Computed values

Eu2Co12P7 in P-6, 151Eu Mössbauer spectrum; r2SCAN; mean isomer shift against EuF3 -4.6 mm/s
Eu2CdP2 in Cmc21, 151Eu Mössbauer spectrum; r²SCAN+rVV10; mean isomer shift against EuF3 -9.7 mm/s
Eu3Si2As4 in P21/c, 151Eu Mössbauer spectrum; r²SCAN+rVV10; mean isomer shift against EuF3 -9.7 mm/s
LiEu2Al(CN2)4 in C2/c, 151Eu Mössbauer spectrum; r2SCAN; mean isomer shift against EuF3 -12.8 mm/s
Eu3Po(SO4)4 in Pm, 151Eu Mössbauer spectrum; r2SCAN; mean isomer shift against EuF3 -10.3 mm/s
Eu2GeSe4 in P21/m, 151Eu Mössbauer spectrum; r²SCAN+rVV10; mean isomer shift against EuF3 -12.8 mm/s
Eu2GaO3F in P4/nmm, 151Eu Mössbauer spectrum; r2SCAN; mean isomer shift against EuF3 -12.9 mm/s
Eu2AgSi3 in Fddd, 151Eu Mössbauer spectrum; r2SCAN; mean isomer shift against EuF3 -9.2 mm/s
RaEuTa2O7 in Immm, 151Eu Mössbauer spectrum; r2SCAN; mean isomer shift against EuF3 -11.4 mm/s
Eu2NiPdGa4 in Amm2, 151Eu Mössbauer spectrum; r2SCAN; mean isomer shift against EuF3 -7.9 mm/s
Eu3Pd4P4 in Pmmm, 151Eu Mössbauer spectrum; r2SCAN; mean isomer shift against EuF3 -8.5 mm/s
Eu2AlH7 in C2/c, 151Eu Mössbauer spectrum; r2SCAN; mean isomer shift against EuF3 -11.8 mm/s
EuGeS3 in P-1, 151Eu Mössbauer spectrum; r²SCAN+rVV10; mean isomer shift against EuF3 -12.3 mm/s
Eu3Ge2As4 in P21/c, 151Eu Mössbauer spectrum; r²SCAN+rVV10; mean isomer shift against EuF3 -9.6 mm/s
Eu(H2PO4)2 in P1, 151Eu Mössbauer spectrum; r²SCAN+rVV10; mean isomer shift against EuF3 -14.7 mm/s
Eu3GaP3 in Cmce, 151Eu Mössbauer spectrum; r²SCAN+rVV10; mean isomer shift against EuF3 -9.1 mm/s
Eu3SnI8 in R-3m, 151Eu Mössbauer spectrum; r²SCAN+rVV10; mean isomer shift against EuF3 -13.2 mm/s
Eu2Zn2As3 in C2/m, 151Eu Mössbauer spectrum; r2SCAN; mean isomer shift against EuF3 -10.3 mm/s
KEu2Si4O10F in P21/c, 151Eu Mössbauer spectrum; r2SCAN; mean isomer shift against EuF3 -13.7 mm/s
Eu2Mg3H10 in C2/m, 151Eu Mössbauer spectrum; r2SCAN; mean isomer shift against EuF3 -12.9 mm/s